r2SCAN+rVV10 gives the (10-1) Ti(NH3)2(CH4)F4·H2O surface (P1, #1) a surface energy per unit area of 0.1 J/m².
DFT-PBEsol predicts that the (0001) Nb2BSe surface (P63/mmc, #194) has a surface energy per unit area of 1.3 J/m².
r2SCAN+rVV10 predicts that the (113) surface of NO2F (Aea2) has a surface energy per unit area of 0.1 J/m².
DFT-r2SCAN predicts that the (0001) Co4Ga2O9 surface (P-3c1, #165) (spin-restricted) has a surface energy per unit area of 1.6 J/m².
DFT-r2SCAN predicts that the (111) VIrGe surface (F-43m, #216) (remark: may be polar) has a surface energy per unit area of 2.0 J/m².
DFT-r2SCAN predicts that the (001) surface of SrO2 (I4/mmm) has a surface energy per unit area of 0.3 J/m².
r2SCAN+rVV10 gives the (110) AgGaSi2P4 surface (I-42m, #121) (remark: may be polar) a surface energy per unit area of 0.9 J/m².
DFT-r2SCAN gives the (010) NaC6 surface (P2/m, #10) a surface energy per unit area of 0.1 J/m².
r2SCAN+rVV10 gives the (0001) Bi2PTe3IBr2 surface (P31m, #157) (remark: may be polar) a surface energy per unit area of 0.2 J/m².
DFT-r2SCAN predicts that the (010) Y8Pt8O27 surface (Cm, #8) has a surface energy per unit area of 1.8 J/m².
DFT-r2SCAN gives the (110) B20 CoSi surface (spin-restricted) a surface energy per unit area of 2.2 J/m².
DFT-r2SCAN gives the (21-30) surface of wurtzite BeS (P63mc) a surface energy per unit area of 0.7 J/m².